First-principles data

O at a (10-13)[1-210] STGB in hcp Ru, 1.5 solute atoms per nm² by PBEsol (remark: the same calculation in r2SCAN missed its lab check) -> lowest segregation energy E_seg,min with respect to the most stable solute site in bulk Ru (negative if bound) -1.16 eV